amorphous SiO2 surface carrying 4.1 × 10¹⁴ OH/cm², band of the antisymmetric Si-C stretch of CH3 bonded to Si (mixed with the rock of CH3 bonded to Si; skeletal bend at Si bonded to two C, N and O; one mode per cell) at the reacting site after the step O-H* + SiMe3(NEt2) → O-SiMe2(NEt2)* + CH4, 1.5 nm² cell / GGA-PBEsol (remark: one small patch, and a learned potential made the glass; the product may have lower forms) / mean bond length ⟨r⟩ of the stretching bonds: 1.859 Å
β-Si3N4(0001) with surface densities of 6.0 nm⁻² for OH and 6.0 nm⁻² for NH, band of the Si-O stretch of OH bonded to Si (mixed with the antisymmetric Si-N stretch of NH bonded to two Si; one mode per cell) at the reacting site after the step O-H* + HfCl4 → O-HfCl3* + HCl, 1.5 nm² cell / rev-vdW-DF2 (remark: the product may have lower forms) / mean bond length ⟨r⟩ of the stretching bonds: 1.648 Å
Si(001)-(2×1):H surface (termination intact outside the sites involved), band of the Si-O stretch of OH bonded to Si (mixed with the bend of OH bonded to Si; motion of the slab's own bonds; the lower in wavenumber of 2 such; one mode per cell) at the reacting site after the step H2O(g) → OH* + H* (at the two atoms of one dimer (bare Si and bare Ge)), 2.4 nm² cell / r2SCAN+rVV10 (remark: the product may have lower forms) / mean bond length ⟨r⟩ of the stretching bonds: 1.659 Å / Cartesian spring constant between the bonded atoms along the internuclear axis: 24.4 eV/Å² / contribution of the assigned motion to the band: 45 %
amorphous InGaZnO4 surface carrying 6.9 × 10¹⁴ OH/cm², band of the Si-H stretch of SiH3 bonded to O (the 3rd highest in wavenumber of 3 such; one mode per cell) at the reacting site after the step O-H* + SiH3(NiPr2) → O-SiH3* + HNiPr2, 1.2 nm² cell / GGA-PBEsol (remark: one small patch, and a learned potential made the glass; the product may have lower forms) / mean bond length ⟨r⟩ of the stretching bonds: 1.517 Å